Within PBE0-D3(BJ)//ωB97X-D3(BJ), W(CO)5⁻ formation through loss of neutral C2H4 in DEA to gaseous W(C2H4)(CO)5 (remark: not checked against measurements) is found to have a 0 K thermochemical threshold energy of -0.79 eV.